Q: What does r²SCAN (VASP) give for O2 interacting with the Zr(0001) slab carrying 1/4 ML of chemisorbed oxygen?
A: The O2 dissociation barrier is 0.00 eV, the O2 dissociative adsorption energy is -12.0 eV and the work function before O2 arrives is 4.07 eV.

Task: estimate the the mean of r²SCAN and BEEF-vdW result for O2 on monolayer rhodium supported on iridium (111) at an oxygen coverage of 3/8 monolayer (oxygen placed away from the pair).
Answer: O2 dissociation barrier 0.00 eV, O2 dissociative adsorption energy -2.36 eV and work function before O2 arrives 6.11 eV

Task: estimate the HSE06 (VASP) result for O2 on O/Ni(111) (3/8 ML O*, remote from the pair).
Answer: O2 dissociation barrier 0.37 eV, O2 dissociative adsorption energy -0.0108 eV and work function before O2 arrives 6.53 eV

Q: What does r²SCAN (VASP) give for O2 on Tc(0001) precovered with 3/4 ML O under -4.8% strain?
A: The O2 dissociation barrier is 0.26 eV, the O2 dissociative adsorption energy is -6.07 eV and the work function before O2 arrives is 6.56 eV.

Task: estimate the the mean of r²SCAN and BEEF-vdW result for O2 on Re(0001) precovered with 3/4 ML O under -4.8% strain.
Answer: O2 dissociation barrier 0.54 eV, O2 dissociative adsorption energy -5.30 eV and work function before O2 arrives 6.64 eV

Task: estimate the PET-MAD (a learned potential) result for O2 on a Re monolayer on Pt(111) under -4% strain with 3/4 ML of preadsorbed O.
Answer: O2 dissociation barrier 0.00 eV and O2 dissociative adsorption energy -7.27 eV

Q: What does PET-MAD (a learned potential) give for O2 on an Os monolayer on Zn(0001) under +8% strain with 3/4 ML of preadsorbed O?
A: The O2 dissociation barrier is 0.00 eV and the O2 dissociative adsorption energy is -4.91 eV.

Task: estimate the PET-MAD (a learned potential) result for O2 interacting with the Nb(110) slab carrying 1/2 ML of chemisorbed oxygen.
Answer: O2 dissociation barrier 0.00 eV and O2 dissociative adsorption energy -10.5 eV

Task: estimate the PET-MAD (a learned potential) result for O2 interacting with the Mo(110) slab carrying 1/4 ML of chemisorbed oxygen.
Answer: O2 dissociation barrier 0.00 eV and O2 dissociative adsorption energy -9.06 eV

Task: estimate the PET-MAD (a learned potential) result for O2 on Os(1 ML)/W(110) with 3/4 ML O*.
Answer: O2 dissociation barrier 0.00 eV and O2 dissociative adsorption energy -5.43 eV

Q: What does the mean of r²SCAN and BEEF-vdW give for O2 on Ru(1 ML)/Pt(111) with 1/4 ML O*?
A: The O2 dissociation barrier is 0.00 eV, the O2 dissociative adsorption energy is -4.97 eV and the work function before O2 arrives is 5.41 eV.

Q: What does PET-MAD (a learned potential) give for O2 on an Au monolayer on Nb(110) under +4% strain with 1/4 ML of preadsorbed O?
A: The O2 dissociation barrier is 0.12 eV and the O2 dissociative adsorption energy is -0.944 eV.

Task: estimate the PET-MAD (a learned potential) result for O2 interacting with the W(110) slab carrying 3/4 ML of chemisorbed oxygen.
Answer: O2 dissociation barrier 0.00 eV and O2 dissociative adsorption energy -8.76 eV

Task: estimate the r²SCAN (VASP) result for O2 on an Os monolayer on Co(0001) under +10% strain with 3/4 ML of preadsorbed O.
Answer: O2 dissociation barrier 0.80 eV, O2 dissociative adsorption energy -3.14 eV and work function before O2 arrives 6.11 eV

Task: estimate the PET-MAD (a learned potential) result for O2 interacting with the Sc(0001) slab carrying 1/2 ML of chemisorbed oxygen.
Answer: O2 dissociation barrier 0.00 eV and O2 dissociative adsorption energy -14.3 eV

Task: estimate the PET-MAD (a learned potential) result for the O2/Ir(111) system without coadsorbates.
Answer: O2 dissociation barrier 0.00 eV and O2 dissociative adsorption energy -5.49 eV

Task: estimate the PET-MAD (a learned potential) result for O2/Co(0001) (clean surface, strain ε = +3%).
Answer: O2 dissociation barrier 0.00 eV and O2 dissociative adsorption energy -8.32 eV

Q: What does BEEF-vdW (Quantum ESPRESSO) give for O2 on Os(1 ML)/Rh(111) with 3/4 ML O*?
A: The O2 dissociation barrier is 0.47 eV and the O2 dissociative adsorption energy is -2.70 eV.

Q: What does the mean of r²SCAN and BEEF-vdW give for O2/Au(111) (clean surface, strain ε = +2%)?
A: The O2 dissociation barrier is 1.3 eV, the O2 dissociative adsorption energy is -0.278 eV and the work function before O2 arrives is 5.33 eV.

Q: What does HSE06 (our DFT code) give for O2 on bare Pd_ML/Ru(0001)?
A: The O2 dissociation barrier is 1.3 eV, the O2 dissociative adsorption energy is -0.616 eV and the work function before O2 arrives is 4.87 eV.

Task: estimate the the mean of r²SCAN and BEEF-vdW result for O2 on a Re monolayer on Os(0001) under -4% strain with 1/2 ML of preadsorbed O.
Answer: O2 dissociation barrier 0.21 eV, O2 dissociative adsorption energy -5.67 eV and work function before O2 arrives 6.05 eV

Task: estimate the r²SCAN (our DFT code) result for O2 on Os(0001) precovered with 3/4 ML O under -2.1% strain.
Answer: O2 dissociation barrier 0.91 eV, O2 dissociative adsorption energy -2.30 eV and work function before O2 arrives 6.08 eV

Q: What does PET-MAD (a learned potential) give for the O2/Ag(111) system without coadsorbates?
A: The O2 dissociation barrier is 0.00 eV and the O2 dissociative adsorption energy is -2.43 eV.

Task: estimate the BEEF-vdW (VASP) result for O2 interacting with the Ru(0001) slab carrying 1/4 ML of chemisorbed oxygen.
Answer: O2 dissociation barrier 0.00 eV, O2 dissociative adsorption energy -3.88 eV and work function before O2 arrives 5.42 eV

Q: What does HSE06 (VASP) give for O2 interacting with the Be(0001) slab carrying 1/4 ML of chemisorbed oxygen?
A: The O2 dissociation barrier is 0.19 eV, the O2 dissociative adsorption energy is -9.18 eV and the work function before O2 arrives is 5.68 eV.

Q: What does PET-MAD (a learned potential) give for O2 on W(1 ML)/Re(0001) with 3/4 ML O*?
A: The O2 dissociation barrier is 0.00 eV and the O2 dissociative adsorption energy is -9.95 eV.

Task: estimate the PET-MAD (a learned potential) result for O2 on a Nb(110)-supported Pt monolayer at +3.3% strain with no preadsorbed species.
Answer: O2 dissociation barrier 0.00 eV and O2 dissociative adsorption energy -3.54 eV

Q: What does BEEF-vdW (VASP) give for the O2/V(110) system without coadsorbates?
A: The O2 dissociation barrier is 0.00 eV, the O2 dissociative adsorption energy is -9.97 eV and the work function before O2 arrives is 4.93 eV.

Q: What does PET-MAD (a learned potential) give for the O2/Rh(111) system without coadsorbates?
A: The O2 dissociation barrier is 0.00 eV and the O2 dissociative adsorption energy is -5.59 eV.

Task: estimate the the mean of r²SCAN and BEEF-vdW result for O2 interacting with the Ti(0001) slab carrying 3/4 ML of chemisorbed oxygen.
Answer: O2 dissociation barrier 0.00 eV, O2 dissociative adsorption energy -9.38 eV and work function before O2 arrives 4.86 eV

Task: estimate the PET-MAD (a learned potential) result for O2 on Pd(111), with oxygen at 3/4 ML.
Answer: O2 dissociation barrier 1.4 eV and O2 dissociative adsorption energy 0.151 eV